Calculated properties

HSE predicts that vanadium (V, which isn't a vacancy) on Ga's site in InGaZnO4 [P2/m] (Ga and Zn ordered in rows, charge 0, spin 1, about Cs symmetry, nucleus: Zn with 4 O at 1.98 to 2.00 Å, 3.18 Å from the atom with the most spin, mean of 2 alike) has a quadrupole coupling eQVzz/h of ⁶⁷Zn of -5.47 MHz, a field-gradient asymmetry η of 0.26, a net spin on the atom (in its Voronoi cell) of 0.003 electrons and a net s spin on the atom (in its PAW sphere) of 0.002 electrons.
DD-PBE0 on HSE06 geometries gives Ru on Zn's site in wurtzite ZnO [P63mc] (charge 0, spin 2, about Cs symmetry, nucleus: Zn with 4 O at 1.96 to 1.97 Å, 3.15 Å from the atom with the most spin, mean of 2 alike) a quadrupole coupling eQVzz/h of ⁶⁷Zn of -4.37 MHz and a net spin on the atom (in its Voronoi cell) of 0.011 electrons.
DD-PBE0 on HSE06 geometries predicts that a Zn_{Al}-Be_{Al} pair in AlN (charge -1, spin 1/2, about Cs symmetry, nucleus: Zn with 4 N at 1.96 to 2.24 Å, part of the defect, 2.24 Å from the atom with the most spin) has a quadrupole coupling eQVzz/h of ⁶⁷Zn of 50.6 MHz and a net spin on the atom (in its Voronoi cell) of 0.050 electrons.